Formula & Symmetry & System & Theory & Remark & Result \\
\hline
Y/Al co-doped BaTiO$_{3}$ perovskite (3 Y replacing Ba and 3 Al replacing Ti per 8 f.u.) & - & single stress-free SQS cell, P1, axes a$_{pc}$ ≤ b$_{pc}$ ≤ c$_{pc}$ & PBEsol on r²SCAN+rVV10 geometries & not checked against measurements & average Born effective charge of Ba along the a axis 2.84 e; mean Born effective charge Z*$_{bb}$ of Ba 2.89 e; mean cc component of the Born effective charge tensor of Ba 2.85 e; average Born effective charge of Y along the a axis 3.88 e; mean Born effective charge Z*$_{bb}$ of Y 4.01 e; mean cc component of the Born effective charge tensor of Y 4.05 e \\
HfZrO$_{4}$ & Pc & Sc–Ti defect pair (ScHf–TiHf), polar orthorhombic phase, Hf and Zr in alternate (001) planes, charge 0, spin 1/2, about C1 symmetry, nucleus: Sc with 7 O at 2.10 to 2.32 Å, part of the defect, 2.16 Å from the atom with the most spin & PBEsol on HSE06 geometries & a lower, rearranged state exists & N↑ − N↓ in the atom's Voronoi cell -0.009 electrons \\
V_Ga near the interface of pseudomorphic Al$_{0.5}$Ga$_{0.5}$N on GaN(0001) & - & depth 6.2 Å in GaN, interface 1 = Ga-polar (0001) GaN meeting Al$_{0.5}$Ga$_{0.5}$N, 4 N nearest neighbours & HSE06 & one site in one model & total spin magnetic moment (q = -2) 1 μ_B; shortest N-N distance across the vacancy in charge state -2 3.47 Å; maximum Hirshfeld spin moment on a single atom (N), charge state -2 0.74 μ_B \\
SiH$_{2}$I$_{2}$* → SiHI$_{2}$* + H* elementary reaction on Si-terminated IrSi ((011) facet, axes b < a < c) with an F precoverage of 5.1 per nm² & - & surface cell area 1.57 nm² & RPBE//rev-vdW-DF2 & any barrier to entering the layer is left out; the saddle is mainly another motion than the bond's breaking & saddle-point energy with respect to the gaseous reactant 0.59 eV \\
SiH$_{4}$* on Si-terminated RhSi(011) (MnP prototype, b < a < c) at a preadsorbed F coverage of 10.1 nm⁻² & - & surface cell area 1.58 nm² & r²SCAN+rVV10//rev-vdW-DF2 & the same calculation in rev-vdW-DF2 missed its lab check on clean surfaces; the surface itself rearranges; the layer rearranges into a lower form than its reference; an adsorbed state may be short-lived; it may split as it lands; may include a further rebuilding of the surface & energy of adsorption (negative = exothermic) -0.61 eV \\
monoclinic HfO2 & P21/c & Ca on Hf's site next to interstitial F, charge -3, atom: Ca with 7 O at 2.23 to 2.47 Å and 1 F at 2.47 Å, part of the defect & PBEsol ΔSCF on r²SCAN geometries & such values missed their lab check, which had only other elements & Ca 2p BE shift referenced to the calcium-on-hafnium defect with charge -2 0.17 eV \\
bare (0001) face of beta-Si$_{3}$N$_{4}$ & - & surface N atom (bonded to H and 2 Si; 0.3 Å below the adsorbate-free surface's top heavy atom) beside reacted hexafluoroacetylacetone (enol) (split into C5HF6O2 (on N and Si) and H (on N)), adsorbate coverage of 0.67 per nm² & r²SCAN+rVV10 & the surface is metastable, as it has a lower form; other products may be lower & internuclear distance of the nitrogen-hydrogen bond 1.01 Å; shortest N–Si bond length 1.69 Å; N-Si bond length (max) 1.70 Å \\
O-deficient t-Hf$_{0.75}$Zr$_{0.25}$O$_{2}$ (P42/nmc) with 6.25% of O sites vacant and uncompensated & - & zero stress, one Hf$_{24}$Zr$_{8}$O$_{60}$ special quasirandom structure (SQS) & HSE06 on r²SCAN+rVV10 geometries & not checked against measurements & E$_{HOMO}$ − E$_{HOMO}$(polar Pca2_1 phase), anion-aligned 0.01 eV; conduction band minimum relative to that of the polar Pca21 phase (aligned at the anions) -0.22 eV \\
InGaAs$_{2}$ & - & arsenic recoil atom, CuAu-ordered zinc blende structure, bonded to 2 Ga and 2 In, 144-atom cell at 0 K, kicked along [1 -0.15 -0.7], 42° from pointing at a bonded neighbour, on a line that passes 1.1 Å from the As atom 4.2 Å ahead, one trajectory after a recoil of 15.7 eV & PBEsol on r²SCAN geometries & not checked against measurements & stored defect energy after relaxation 4.86 eV \\
V_As–F pair near the Al$_{2}$O$_{3}$/In$_{0.5}$Ga$_{0.5}$As(001) heterointerface, cation-terminated substrate & - & d = 2.0 Å into In$_{0.5}$Ga$_{0.5}$As, measured from interface 1 (Al$_{2}$O$_{3}$ on the upper, cation-terminated (001) face of In$_{0.5}$Ga$_{0.5}$As) & r2SCAN & one site in one model; includes a wider rearrangement of the stack; its depth differs with its charge; not checked against measurements & energy released on binding a free F atom, with the defect in charge state +1 both before and after 4.33 eV \\
amorphous gallium-zinc oxide (1:1 Ga:Zn) & - & Ga atom (with a share of the trapped electrons; neighbours O at 1.89, 1.89 and 1.95 Å; nearest metal Ga at 2.64 Å; 1.67 Å from the defect) at an O vacancy (charge 0; the missing O was bonded to 3 Ga; nearest metals Ga at 1.6 Å, Ga at 1.7 Å, Ga at 2.4 Å, Zn at 3.0 Å and Zn at 3.4 Å) & r2SCAN & a learned potential made the glass & change in atomic-sphere s occupancy Δn$_{s}$ (same atom, with the defect minus without) 0.08 \\
C on N's site with added H near the interface of Si3N4 on the polar faces of GaN & - & 1.4 Å into the GaN from interface 1, the Ga face, (0001), of GaN against Si3N4 & r2SCAN & one site in one model; its depth differs with its charge; not checked against measurements & binding energy of H relative to an interstitial H 4.9 Å into the GaN, E$_{F}$ at the VBM of GaN (positive = bound) 1.08 eV; binding energy of H (positive for bound) referenced to the H interstitial 4.9 Å deep in GaN, E$_{F}$ at midgap of GaN 1.71 eV; energy gained by moving H from an interstitial site 4.9 Å into GaN to the bound site, E$_{F}$ at the conduction-band edge of GaN 1.71 eV \\